First-principles data

reaction [TaO(OH)4(H2O)]⁻(aq) + C7H6O3(aq) ⇌ [TaO(C7H4O3)(OH)2(H2O)]⁻(aq) + 2 H2O, ligand, in any protonation state: salicylate by ωB97M-V/SMD//B3LYP-D4 with no outer waters (remark: not checked against measurements, and ωB97M-V/SMD's mean absolute error on binding constants is 9.3 log units) -> decadic logarithm of Keq at 25 °C 9.8, standard reaction Gibbs energy at 25 °C -55.7 kJ mol⁻¹
the aqueous equilibrium [MoO3(C6H4O2)]²⁻ + C6H6O2 ⇌ [MoO2(C6H4O2)2]²⁻ + H2O, ligand, in any protonation state: catecholate by PBE0-D3(BJ)/SMD//B3LYP-D4 with no outer waters (remark: not checked against measurements, and ωB97M-V/SMD's mean absolute error on binding constants is 9.3 log units) -> decadic logarithm of Keq at 25 °C 3.1
uptake of one C5H9NO4 molecule by [Hf(OH)4(H2O)2](aq) to produce [Hf(C5H7NO4)(OH)2(H2O)2](aq) with loss of 2 H2O, ligand, in any protonation state: L-glutamate by PBE0-D3(BJ)/SMD//B3LYP-D4 with no outer waters (remark: not checked against measurements, and ωB97M-V/SMD's mean absolute error on binding constants is 9.3 log units) -> decadic logarithm of Keq at 25 °C 8.1
the aqueous equilibrium [Hf(OH)4(H2O)2] + C5H9NO2 ⇌ [Hf(C5H9NO2)(OH)4(H2O)] + H2O, ligand, in any protonation state: L-prolinate by PBE0-D3(BJ)/SMD//B3LYP-D4 with 12 explicit outer waters (remark: not checked against measurements, and ωB97M-V/SMD's mean absolute error on binding constants is 2.5 log units) -> decadic logarithm of Keq at 25 °C 2.3
reaction [Ge(OH)4] + C9H7NO ⇌ [Ge(C9H6NO)(OH)3] + H2O in aqueous solution, ligand, in any protonation state: 8-hydroxyquinolinate by ωB97M-V/SMD//B3LYP-D4 with no outer waters (remark: not checked against measurements, and ωB97M-V/SMD's mean absolute error on binding constants is 9.3 log units) -> decadic logarithm of Keq at 25 °C 1.4, standard reaction Gibbs energy at 25 °C -8.1 kJ mol⁻¹
aqueous equilibrium [MoO3(OH)]⁻ + C7H6O3 ⇌ [MoO2(C7H4O3)(OH)(H2O)]⁻, ligand, in any protonation state: salicylate by ωB97M-V/SMD//B3LYP-D4 with no outer waters (remark: not checked against measurements, and ωB97M-V/SMD's mean absolute error on binding constants is 9.3 log units) -> decadic logarithm of Keq at 25 °C -2.3, standard reaction Gibbs energy at 25 °C 13.0 kJ mol⁻¹
the aqueous equilibrium [MoO(OH)3(H2O)] + C5H8O2 ⇌ [MoO(C5H7O2)(OH)2(H2O)] + H2O, ligand, in any protonation state: acetylacetonate by r2SCAN-D4/SMD//B3LYP-D4 with no outer waters (remark: not checked against measurements, and ωB97M-V/SMD's mean absolute error on binding constants is 9.3 log units) -> decadic logarithm of Keq at 25 °C 7.1
binding of C2H2O4 to [TeO(OH)2(H2O)2] in water to give [Te(C2HO4)(OH)3(H2O)2], ligand, in any protonation state: oxalate by r2SCAN-D4/SMD//B3LYP-D4 with 12 explicit outer waters (remark: not checked against measurements, and ωB97M-V/SMD's mean absolute error on binding constants is 2.5 log units) -> decadic logarithm of Keq at 25 °C 0.4
reaction [NbO(C2H4NO2)(OH)2(H2O)] + C2H5NO2 ⇌ [NbO(C2H4NO2)(C2H5NO2)(OH)2] + H2O in aqueous solution, ligand, in any protonation state: glycinate by ωB97M-V/SMD//B3LYP-D4 with no outer waters (remark: not checked against measurements, and ωB97M-V/SMD's mean absolute error on binding constants is 9.3 log units) -> decadic logarithm of Keq at 25 °C 1.0, standard reaction Gibbs energy at 25 °C -5.5 kJ mol⁻¹
reaction [TaO(OH)4(H2O)]⁻(aq) + C2H6O2(aq) ⇌ [Ta(C2H4O2)(OH)4]⁻(aq) + 2 H2O, ligand, in any protonation state: ethylene glycol by PBE0-D3(BJ)/SMD//B3LYP-D4 with 12 explicit outer waters (remark: not checked against measurements, and ωB97M-V/SMD's mean absolute error on binding constants is 2.5 log units) -> decadic logarithm of Keq at 25 °C 5.8
reaction [Ge(OH)5]⁻(aq) + C3H6O3(aq) ⇌ [Ge(C3H4O3)(OH)3]⁻(aq) + 2 H2O, ligand, in any protonation state: L-lactate by ωB97M-V/C-PCM//B3LYP-D4 with no outer waters (remark: not checked against measurements, and ωB97M-V/SMD's mean absolute error on binding constants is 9.3 log units) -> decadic logarithm of Keq at 25 °C 12.6
ligand substitution [Hf(OH)2(H2O)6]²⁺ + C9H7NO ⇄ [Hf(C9H6NO)(OH)(H2O)5]²⁺ + 2 H2O in aqueous medium, ligand, in any protonation state: 8-hydroxyquinolinate by PBE0-D3(BJ)/SMD//B3LYP-D4 with 12 explicit outer waters (remark: not checked against measurements, and ωB97M-V/SMD's mean absolute error on binding constants is 2.5 log units) -> decadic logarithm of Keq at 25 °C 11.0
the aqueous equilibrium [Ge(HPO4)(OH)3]⁻ + H3PO4 ⇌ [Ge(H2PO4)2(OH)3]⁻, ligand, in any protonation state: phosphate by ωB97M-V/C-PCM//B3LYP-D4 with no outer waters (remark: not checked against measurements, and ωB97M-V/SMD's mean absolute error on binding constants is 9.3 log units) -> decadic logarithm of Keq at 25 °C 6.6
reaction [Pt(OH)4(H2O)2] + CH3N5 ⇌ [Pt(CH3N5)(OH)4(H2O)] + H2O in aqueous solution, ligand, in any protonation state: 5-aminotetrazolate by PBE0-D3(BJ)/SMD//B3LYP-D4 with no outer waters (remark: not checked against measurements, and ωB97M-V/SMD's mean absolute error on binding constants is 9.3 log units) -> decadic logarithm of Keq at 25 °C 9.2
reaction [TeO(OH)2(H2O)] + C6H8O7 ⇌ [Te(C6H6O7)(OH)2(H2O)] + H2O in aqueous solution, ligand, in any protonation state: citrate by r2SCAN-D4/SMD//B3LYP-D4 with no outer waters (remark: not checked against measurements, and ωB97M-V/SMD's mean absolute error on binding constants is 9.3 log units) -> decadic logarithm of Keq at 25 °C 5.5
formation of [MoO3(HPO4)]²⁻ from [MoO4]²⁻ and H3PO4 in aqueous solution with release of H2O, ligand, in any protonation state: phosphate by ωB97M-V/SMD//B3LYP-D4 with no outer waters (remark: not checked against measurements, and ωB97M-V/SMD's mean absolute error on binding constants is 9.3 log units) -> decadic logarithm of Keq at 25 °C 9.4, standard reaction Gibbs energy at 25 °C -53.5 kJ mol⁻¹
ligand substitution [Hf(OH)2(H2O)6]²⁺ + C2H5NO2 ⇄ [Hf(C2H4NO2)(OH)(H2O)4]²⁺ + 3 H2O in aqueous medium, ligand, in any protonation state: acetohydroxamate by r2SCAN-D4/SMD//B3LYP-D4 with 12 explicit outer waters (remark: not checked against measurements, and ωB97M-V/SMD's mean absolute error on binding constants is 2.5 log units) -> decadic logarithm of Keq at 25 °C 8.8
uptake of one C6H6O2 molecule by [TeO(OH)2(H2O)](aq) to produce [Te(C6H4O2)(OH)2](aq) with loss of 2 H2O, ligand, in any protonation state: catecholate by LC-ωPBE-D3(BJ)/SMD//B3LYP-D4 with no outer waters (remark: not checked against measurements, and ωB97M-V/SMD's mean absolute error on binding constants is 9.3 log units) -> decadic logarithm of Keq at 25 °C 4.9
the aqueous equilibrium [Ta(C5H7O2)(OH)4] + C5H8O2 ⇌ [TaO(C5H7O2)2(OH)] + 2 H2O, ligand, in any protonation state: acetylacetonate by r2SCAN-D4/SMD//B3LYP-D4 with 12 explicit outer waters (remark: not checked against measurements, and ωB97M-V/SMD's mean absolute error on binding constants is 2.5 log units) -> decadic logarithm of Keq at 25 °C 3.6
reaction [NbO(O2)2(H2O)2]⁻ + H2O2 ⇌ [Nb(O2)3(H2O)2]⁻ + H2O in aqueous solution, ligand, in any protonation state: peroxide by ωB97M-V/SMD//B3LYP-D4 with no outer waters (remark: not checked against measurements, and ωB97M-V/SMD's mean absolute error on binding constants is 9.3 log units) -> decadic logarithm of Keq at 25 °C 3.0, standard reaction Gibbs energy at 25 °C -16.9 kJ mol⁻¹
reaction [Ta(C2O4)2(OH)2(H2O)]⁻ + C2H2O4 ⇌ [Ta(C2O4)3(H2O)2]⁻ + H2O in aqueous solution, ligand, in any protonation state: oxalate by ωB97M-V/SMD//B3LYP-D4 with 12 explicit outer waters (remark: not checked against measurements, and ωB97M-V/SMD's mean absolute error on binding constants is 2.5 log units; a species may have a lower form) -> decadic logarithm of Keq at 25 °C 3.6, standard reaction Gibbs energy at 25 °C -20.4 kJ mol⁻¹
the aqueous equilibrium [TaO(OH)4(H2O)]⁻ + C2H4O3 ⇌ [Ta(C2H2O3)(OH)4]⁻ + 2 H2O, ligand, in any protonation state: glycolate by ωB97M-V/SMD//B3LYP-D4 with no outer waters (remark: not checked against measurements, and ωB97M-V/SMD's mean absolute error on binding constants is 9.3 log units) -> decadic logarithm of Keq at 25 °C 11.6, standard reaction Gibbs energy at 25 °C -66.4 kJ mol⁻¹
uptake of one C6H6O2 molecule by [MoO(OH)3(H2O)](aq) to produce [MoO(C6H4O2)(OH)(H2O)](aq) with loss of 2 H2O, ligand, in any protonation state: catecholate by ωB97M-V/SMD//B3LYP-D4 with no outer waters (remark: not checked against measurements, and ωB97M-V/SMD's mean absolute error on binding constants is 9.3 log units) -> decadic logarithm of Keq at 25 °C 4.6, standard reaction Gibbs energy at 25 °C -26.5 kJ mol⁻¹
reaction [Hf(OH)4(H2O)2] + C6H6O ⇌ [Hf(C6H5O)(OH)3(H2O)2] + H2O in aqueous solution, ligand, in any protonation state: phenolate by PBE0-D3(BJ)/SMD//B3LYP-D4 with 12 explicit outer waters (remark: not checked against measurements, and ωB97M-V/SMD's mean absolute error on binding constants is 2.5 log units) -> decadic logarithm of Keq at 25 °C 2.0
reaction [TaF(OH)5]⁻ + HF ⇌ [TaOF2(OH)2(H2O)]⁻ + H2O in aqueous solution by LC-ωPBE-D3(BJ)/SMD//B3LYP-D4 with no outer waters (remark: not checked against measurements, and ωB97M-V/SMD's mean absolute error on binding constants is 9.3 log units) -> decadic logarithm of Keq at 25 °C 10.5
reaction [MoO2(C6H4O2)(OH)(H2O)]⁻ + C6H6O2 ⇌ [MoO2(C6H4O2)(C6H5O2)(H2O)]⁻ + H2O in aqueous solution, ligand, in any protonation state: catecholate by r2SCAN-D4/SMD//B3LYP-D4 with 12 explicit outer waters (remark: not checked against measurements, and ωB97M-V/SMD's mean absolute error on binding constants is 2.5 log units) -> decadic logarithm of Keq at 25 °C 3.1
reaction [MoO(OH)3(H2O)] + C2H2O4 ⇌ [MoO(C2O4)(OH)(H2O)2] + H2O in aqueous solution, ligand, in any protonation state: oxalate by PBE0-D3(BJ)/SMD//B3LYP-D4 with no outer waters (remark: not checked against measurements, and ωB97M-V/SMD's mean absolute error on binding constants is 9.3 log units) -> decadic logarithm of Keq at 25 °C 7.6
binding of C3H4O4 to [ReO3(OH)(H2O)] in water to give [ReO3(C3H3O4)(H2O)2], ligand, in any protonation state: malonate by ωB97M-V/C-PCM//B3LYP-D4 with no outer waters (remark: not checked against measurements, and ωB97M-V/SMD's mean absolute error on binding constants is 9.3 log units) -> decadic logarithm of Keq at 25 °C -3.2
formation of [TiO(C9H6NO)(OH)3]²⁻ from [TiO(OH)4]²⁻ and C9H7NO in aqueous solution with release of H2O, ligand, in any protonation state: 8-hydroxyquinolinate by r2SCAN-D4/SMD//B3LYP-D4 with no outer waters (remark: not checked against measurements, and ωB97M-V/SMD's mean absolute error on binding constants is 9.3 log units) -> decadic logarithm of Keq at 25 °C 5.5
aqueous equilibrium [Hf(OH)4(H2O)2] + H3P2O7⁻ + H⁺ ⇌ [Hf(H2P2O7)(OH)2(H2O)4], ligand, in any protonation state: pyrophosphate by LC-ωPBE-D3(BJ)/SMD//B3LYP-D4 with no outer waters and a literature proton hydration energy (remark: not checked against measurements, and ωB97M-V/SMD's mean absolute error on binding constants is 9.3 log units) -> decadic logarithm of Keq at 25 °C 18.5
association equilibrium [MoO4]²⁻ + C7H6O3 ⇄ [MoO3(C7H4O3)(H2O)]²⁻ in aqueous medium, ligand, in any protonation state: salicylate by r2SCAN-D4/SMD//B3LYP-D4 with no outer waters (remark: not checked against measurements, and ωB97M-V/SMD's mean absolute error on binding constants is 9.3 log units) -> decadic logarithm of Keq at 25 °C 0.5
uptake of one C2H8O7P2 molecule by [Ru(OH)4(H2O)2](aq) to produce [Ru(C2H5O7P2)(OH)(H2O)2](aq) with loss of 3 H2O, ligand, in any protonation state: 1-hydroxyethane-1,1-diphosphonate by ωB97M-V/SMD//B3LYP-D4 with no outer waters (remark: not checked against measurements, and ωB97M-V/SMD's mean absolute error on binding constants is 9.3 log units) -> decadic logarithm of Keq at 25 °C 17.6, standard reaction Gibbs energy at 25 °C -100.7 kJ mol⁻¹